First-principles data

We ran r2SCAN on Ba4AuN (Cmcm) and found that its plasma frequency is 1.71 eV, its square root of the mean-square Fermi velocity is 2.91 ×10⁵ m/s, its resistivity–mean free path product (ρλ) is 50.5 ×10⁻¹⁶ Ω m², its smallest principal plasma frequency is 1.53 eV, its largest principal value of ω_p is 1.99 eV and its best-axis ρλ is 40.6 ×10⁻¹⁶ Ω m².

We ran r2SCAN+rVV10 on CrNbTe4 (P2/m) and found that its plasma frequency is 1.23 eV, its square root of the mean-square Fermi velocity is 2.74 ×10⁵ m/s, its resistivity–mean free path product (ρλ) is 102 ×10⁻¹⁶ Ω m², its smallest principal plasma frequency is 0.40 eV, its largest principal value of ω_p is 1.64 eV and its best-axis ρλ is 62.9 ×10⁻¹⁶ Ω m².

When FeNi4Cu (Pmmm) is calculated with r2SCAN, the plasma frequency is 6.06 eV, the square root of the mean-square Fermi velocity is 3.58 ×10⁵ m/s, the resistivity–mean free path product (ρλ) is 7.30 ×10⁻¹⁶ Ω m², the smallest principal plasma frequency is 5.63 eV, the largest principal value of ω_p is 6.81 eV and the best-axis ρλ is 4.64 ×10⁻¹⁶ Ω m².

When RbNi(CO3)2 (C2/c) is calculated with r2SCAN+U, the plasma frequency is 0.59 eV, the square root of the mean-square Fermi velocity is 0.59 ×10⁵ m/s, the resistivity–mean free path product (ρλ) is 103 ×10⁻¹⁶ Ω m², the smallest principal plasma frequency is 0.29 eV, the largest principal value of ω_p is 0.71 eV and the best-axis ρλ is 71.9 ×10⁻¹⁶ Ω m².

We ran r2SCAN on Pr4Mn2As5 (P-3m1) and found that its plasma frequency is 2.09 eV, its square root of the mean-square Fermi velocity is 3.99 ×10⁵ m/s, its resistivity–mean free path product (ρλ) is 46.0 ×10⁻¹⁶ Ω m², its smallest principal plasma frequency is 1.25 eV, its largest principal value of ω_p is 2.40 eV and its best-axis ρλ is 35.6 ×10⁻¹⁶ Ω m².

When Tl2CoCr2Se6 (C2/m) is calculated with r2SCAN, the plasma frequency is 1.82 eV, the square root of the mean-square Fermi velocity is 3.01 ×10⁵ m/s, the resistivity–mean free path product (ρλ) is 50.5 ×10⁻¹⁶ Ω m², the smallest principal plasma frequency is 1.68 eV, the largest principal value of ω_p is 1.91 eV and the best-axis ρλ is 45.2 ×10⁻¹⁶ Ω m².

When Ba2PtSi3 (Fmmm) is calculated with r2SCAN, the plasma frequency is 2.79 eV, the square root of the mean-square Fermi velocity is 3.78 ×10⁵ m/s, the resistivity–mean free path product (ρλ) is 27.7 ×10⁻¹⁶ Ω m², the smallest principal plasma frequency is 1.43 eV, the largest principal value of ω_p is 3.33 eV and the best-axis ρλ is 19.9 ×10⁻¹⁶ Ω m².

When RhIrPt2 (R3m) is calculated with r2SCAN, the plasma frequency is 7.41 eV, the square root of the mean-square Fermi velocity is 4.68 ×10⁵ m/s, the resistivity–mean free path product (ρλ) is 4.57 ×10⁻¹⁶ Ω m², the smallest principal plasma frequency is 6.29 eV, the largest principal value of ω_p is 7.91 eV and the best-axis ρλ is 4.06 ×10⁻¹⁶ Ω m².

When Y6RhTe2 (P-62m) is calculated with r2SCAN+rVV10, the plasma frequency is 1.89 eV, the square root of the mean-square Fermi velocity is 2.29 ×10⁵ m/s, the resistivity–mean free path product (ρλ) is 34.2 ×10⁻¹⁶ Ω m², the smallest principal plasma frequency is 1.43 eV, the largest principal value of ω_p is 2.58 eV and the best-axis ρλ is 19.9 ×10⁻¹⁶ Ω m².

When ScCu4Zn4 (I4/mmm) is calculated with r2SCAN, the plasma frequency is 6.03 eV, the square root of the mean-square Fermi velocity is 7.36 ×10⁵ m/s, the resistivity–mean free path product (ρλ) is 10.6 ×10⁻¹⁶ Ω m², the smallest principal plasma frequency is 5.39 eV, the largest principal value of ω_p is 7.14 eV and the best-axis ρλ is 8.12 ×10⁻¹⁶ Ω m².

When VRu2Ir6 (C2/m) is calculated with r2SCAN, the plasma frequency is 5.41 eV, the square root of the mean-square Fermi velocity is 4.08 ×10⁵ m/s, the resistivity–mean free path product (ρλ) is 7.63 ×10⁻¹⁶ Ω m², the smallest principal plasma frequency is 5.09 eV, the largest principal value of ω_p is 5.60 eV and the best-axis ρλ is 7.17 ×10⁻¹⁶ Ω m².

We ran r2SCAN on CaPtSn4 (P21/m) and found that its plasma frequency is 4.15 eV, its square root of the mean-square Fermi velocity is 6.48 ×10⁵ m/s, its resistivity–mean free path product (ρλ) is 19.7 ×10⁻¹⁶ Ω m², its smallest principal plasma frequency is 3.50 eV, its largest principal value of ω_p is 4.83 eV and its best-axis ρλ is 14.4 ×10⁻¹⁶ Ω m².

We ran r2SCAN on MgRh4Sn2 (R-3m) and found that its plasma frequency is 5.19 eV, its square root of the mean-square Fermi velocity is 6.83 ×10⁵ m/s, its resistivity–mean free path product (ρλ) is 12.9 ×10⁻¹⁶ Ω m², its smallest principal plasma frequency is 4.90 eV, its largest principal value of ω_p is 5.33 eV and its best-axis ρλ is 12.4 ×10⁻¹⁶ Ω m².

We ran r2SCAN on Y2CBi (P63/mmc) and found that its plasma frequency is 4.09 eV, its square root of the mean-square Fermi velocity is 7.32 ×10⁵ m/s, its resistivity–mean free path product (ρλ) is 25.3 ×10⁻¹⁶ Ω m², its smallest principal plasma frequency is 1.02 eV, its largest principal value of ω_p is 4.96 eV and its best-axis ρλ is 17.5 ×10⁻¹⁶ Ω m².

We ran r2SCAN on Sc2Ru5ZnSi2 (P4/mbm) and found that its plasma frequency is 3.31 eV, its square root of the mean-square Fermi velocity is 3.29 ×10⁵ m/s, its resistivity–mean free path product (ρλ) is 17.3 ×10⁻¹⁶ Ω m², its smallest principal plasma frequency is 2.54 eV, its largest principal value of ω_p is 4.47 eV and its best-axis ρλ is 10.2 ×10⁻¹⁶ Ω m².

When La2ReOs2B5 (C2) is calculated with r2SCAN, the plasma frequency is 2.21 eV, the square root of the mean-square Fermi velocity is 3.79 ×10⁵ m/s, the resistivity–mean free path product (ρλ) is 39.3 ×10⁻¹⁶ Ω m², the smallest principal plasma frequency is 1.65 eV, the largest principal value of ω_p is 2.64 eV and the best-axis ρλ is 27.5 ×10⁻¹⁶ Ω m².

We ran r2SCAN on LaNiPdSb2 (P4/nmm) and found that its plasma frequency is 3.71 eV, its square root of the mean-square Fermi velocity is 5.94 ×10⁵ m/s, its resistivity–mean free path product (ρλ) is 22.2 ×10⁻¹⁶ Ω m², its smallest principal plasma frequency is 2.94 eV, its largest principal value of ω_p is 4.05 eV and its best-axis ρλ is 18.2 ×10⁻¹⁶ Ω m².

When CaGdPd4In2 (P-6m2) is calculated with r2SCAN, the plasma frequency is 4.65 eV, the square root of the mean-square Fermi velocity is 5.95 ×10⁵ m/s, the resistivity–mean free path product (ρλ) is 14.6 ×10⁻¹⁶ Ω m², the smallest principal plasma frequency is 3.59 eV, the largest principal value of ω_p is 5.10 eV and the best-axis ρλ is 12.4 ×10⁻¹⁶ Ω m².

When Y5Zn2Al (I4/mcm) is calculated with r2SCAN, the plasma frequency is 1.90 eV, the square root of the mean-square Fermi velocity is 1.97 ×10⁵ m/s, the resistivity–mean free path product (ρλ) is 29.1 ×10⁻¹⁶ Ω m², the smallest principal plasma frequency is 1.82 eV, the largest principal value of ω_p is 2.06 eV and the best-axis ρλ is 24.6 ×10⁻¹⁶ Ω m².

We ran r2SCAN on CaAg2Al (R-3m) and found that its plasma frequency is 6.27 eV, its square root of the mean-square Fermi velocity is 9.30 ×10⁵ m/s, its resistivity–mean free path product (ρλ) is 12.4 ×10⁻¹⁶ Ω m², its smallest principal plasma frequency is 4.85 eV, its largest principal value of ω_p is 6.87 eV and its best-axis ρλ is 10.8 ×10⁻¹⁶ Ω m².

When Mg2Rh3 (C2/m) is calculated with r2SCAN, the plasma frequency is 3.00 eV, the square root of the mean-square Fermi velocity is 3.29 ×10⁵ m/s, the resistivity–mean free path product (ρλ) is 19.7 ×10⁻¹⁶ Ω m², the smallest principal plasma frequency is 1.34 eV, the largest principal value of ω_p is 4.36 eV and the best-axis ρλ is 10.7 ×10⁻¹⁶ Ω m².

When Zr2V3Ru (R-3m) is calculated with r2SCAN, the plasma frequency is 3.29 eV, the square root of the mean-square Fermi velocity is 2.74 ×10⁵ m/s, the resistivity–mean free path product (ρλ) is 13.9 ×10⁻¹⁶ Ω m², the smallest principal plasma frequency is 3.04 eV, the largest principal value of ω_p is 3.75 eV and the best-axis ρλ is 10.9 ×10⁻¹⁶ Ω m².

We ran r2SCAN on Pd3Au2In2 (R-3m) and found that its plasma frequency is 6.64 eV, its square root of the mean-square Fermi velocity is 9.61 ×10⁵ m/s, its resistivity–mean free path product (ρλ) is 11.1 ×10⁻¹⁶ Ω m², its smallest principal plasma frequency is 5.79 eV, its largest principal value of ω_p is 7.02 eV and its best-axis ρλ is 10.2 ×10⁻¹⁶ Ω m².

When Zr4N (Cmce) is calculated with r2SCAN, the plasma frequency is 2.44 eV, the square root of the mean-square Fermi velocity is 2.91 ×10⁵ m/s, the resistivity–mean free path product (ρλ) is 25.3 ×10⁻¹⁶ Ω m², the smallest principal plasma frequency is 2.30 eV, the largest principal value of ω_p is 2.59 eV and the best-axis ρλ is 22.5 ×10⁻¹⁶ Ω m².